DFT results

crystal, symmetry, case, functional, remark, result
C2Cl4N3P, Cmcm, 6 GPa, r2SCAN+D3(BJ), -, longest Cl–neighbour distance in the first coordination sphere 1.951 Å; volume strain εV -19.34 %
Nb2Co2GaBi, I-42d, -, hybrid DFT (HSE06), -, lattice constant a 5.851 Å; unit-cell parameter c 11.66 Å; mass density 9.689 g/cm³; average nearest-neighbour interatomic distance 2.463 Å
rhombohedral S, R-3, 1 GPa, DFT (LDA), doubtful, conduction-band effective mass 3.02 mₑ
BaHOI, P6_3mc, -, DFT (r2SCAN), -, formation energy per atom -2.10 eV atom⁻¹
Rh4Sb4SeS3, R3, "+3% biaxial strain in the (0001) plane, other dimensions held", DFT (r2SCAN), -, hole effective mass mh* harmonically averaged over directions 0.414 mₑ; E(ε) − E(0) 29.70 meV per atom; avg. in-plane stress (+ = tension) 7.851 GPa
ZrRuCoGa, F-43m, -, DFT-PBEsol, -, lowest zone-centre optic mode frequency (negative when imaginary) 193.6 cm⁻¹
C6H4ClN3, P-1, -, optB86b-vdW, -, calculated min. direct gap 2.726 eV
MnCr2PbSe6, R3, -, DFT (r2SCAN), -, mass density 6.186 g/cm³; average nearest-neighbour interatomic distance 2.555 Å; lattice constant a 6.651 Å; unit-cell parameter c 17.66 Å; mean bond length between the Pb site and its 6 nearest neighbours 2.915 Å
Fe2Mo, P6_3/mmc, -, MACE-MPA-0 (machine-learned potential), -, average volume per atom 12.2 A^3/atom
Na5InF8, C2/m, -, hybrid DFT (HSE06), -, calculated min. direct gap 6.707 eV
In2Ga2N3As, Pm, -, r2SCAN+D3(BJ), -, N(E) within ~0.2 eV of EF 0.101 states/eV per atom
Rh4Ni2In2BC, I4/mmm, -, hybrid DFT (HSE06), -, calculated band gap 0.00 eV